Calculated properties

CsAgF2 in P4/mmm by HSE06 with spin-orbit coupling where it matters, at 300 K -> m*_DOS,h (HSE06) 3.74 m₀
RbGaSi7P2 in P21/m, temperature: 300 by r2SCAN -> four-phonon contribution to the total scattering rate of heat-carrying phonons at room temperature (BTE, r2SCAN) 7.6 %, thermal-conductivity-weighted median phonon mean free path at room temperature from r2SCAN BTE calculations 27.3 nm
wolframite-type FeMoO4 in P2/c by r²SCAN+U -> ΔHf -1.84 eV atom⁻¹; vs expt.: FeMoO4 (phase not stated): formation enthalpy -257.5 kcal/mol (298 K)
NiW2O6 in P42/mnm, temperature: 300 by Boltzmann equation in r²SCAN+U (remark: without scattering by spins) -> r2SCAN+U direction-averaged lattice thermal conductivity κL at room temperature 10.7 W/(m·K), r2SCAN+U BTE phonon thermal conductivity κph in the direction of poorest heat conduction at room temperature 8.65 W/(m·K), lattice thermal conductivity anisotropy κ_max/κ_min at room temperature (r2SCAN+U, BTE) 1.35
W3MoAl4B4 in Pmm2, gap: HSE06 by r²SCAN, with independent particles -> thickness giving an optical density (OD) of 3 at a wavelength of 193 nm 37 nm, n_film(193 nm) 2.10, extinction coefficient k of the film at 193 nm 2.83
K3BaCoHf4O12 in P3m1, (10-11) surface by r²SCAN+rVV10 (remark: may be polar) -> specific surface energy 1.07 J/m2
Li6SrBi2Te in R3m, temperature: 300 by derived from AMSET without the carriers' screening of phonons (r²SCAN's bands fitted to HSE06's, with spin-orbit coupling), and from the phonons' Boltzmann equation (r²SCAN+rVV10) -> maximum n-type thermoelectric figure of merit at 600 K (κL scaled from 300 K) 0.83
Nb3As2Te2 in R3m by r²SCAN+rVV10 -> density 7.56 g/cm³, energy above the convex hull of competing phases 60 meV per atom, atomization energy per atom 5.11 eV atom⁻¹, D(EF) 0.46 per eV per atom